compound  case  functional  remark  log₁₀ of uptake rate on TiN(100) over SiO2 (lower limit, 250 °C)  log₁₀ of uptake rate on TiN(100) over SiO2 (lower limit, 400 °C)  log₁₀ of uptake rate on TiN(100) over SiO2 (lower limit, 550 °C)  upper-bound log10 uptake-rate ratio TiN(100)/SiO2 at 250 °C  upper-bound log10 uptake-rate ratio TiN(100)/SiO2 at 400 °C  upper-bound log10 uptake-rate ratio TiN(100)/SiO2 at 550 °C
uncovered TiN(100) compared with amorphous SiO2 having an OH density of 4.1 nm⁻²  initial uptake of MoO2Br2 after the inhibitor butanethiol (100 Pa; a layer with a one-molecule gap in each cell wherever it stays), gas-phase precursor at a pressure of 10 Pa  transition-state theory on rev-vdW-DF2//r²SCAN+rVV10 (no better than guessing on published processes)  this method missed its lab check on sticking probabilities; first steps on ideal surfaces, not a film's selectivity; one patch of a glass that a learned potential made; the limits are for a further step that takes 1 s or no time; the slab has a lower form; this approach missed its lab check on selectivity; uptake on TiN(100) is rough  -4.9  -3.8  -3.6  -1.7  -1.3  -1.6